DFT results

[DFT (r2SCAN)] V2TiZnO8 in #12: computed direct gap E_g^dir = 2.59 eV